First-principles data

Compound	Space group	System	Functional	Remark	Result
ZnGa2GeN4	Pmn21	bands: hse06, direction: fastest, kelvin: 300, field: 100, length: 50, alpha: 0.25	ensemble Monte Carlo (on r²SCAN's valleys corrected by HSE06, with an input set by hand)	with an input chosen by hand	maximum drift velocity of electrons 3.19 10⁷ cm/s; field at which electrons reach 90% of their maximum velocity 120 kV/cm; field at the electrons' peak velocity 160 kV/cm; fall of the electrons' velocity between the field of its maximum and twice that field 41 %; drift velocity of electrons at 100 kV/cm 2.61 10⁷ cm/s; mean energy of electrons at 100 kV/cm 0.128 eV
Na3SbO4	P2/c	-	r2SCAN meta-GGA	-	calculated least direct gap 3.06 eV
Sr2SiS4	P21/m	-	perturbation theory (r²SCAN)	-	electronic permittivity, as AMSET was given it 4.4
La4Ti5Si4O22	C2/m	-	HSE06 hybrid DFT	-	calculated least direct gap 0.60 eV
RaZnBi2	I4/mmm	-	r²SCAN+rVV10	-	ratio of the second-greatest to the greatest of the three principal plasma energies 1; share of sunlight that a flat surface absorbs 51 %; transmittance of daylight through a film 10 nm thick 33.6 %
Mg5(AsO4)3F	P63/m	-	r²SCAN, without spin-orbit coupling, over all directions	-	electron effective mass 0.44 electron masses
PdAu4In2	Cmmm	-	r2SCAN meta-GGA	-	phonon-limited resistivity at 300 K 15.7 μΩ cm
BaRhPb(210) surface	Pnma	-	r²SCAN+rVV10	-	work function 2.97 eV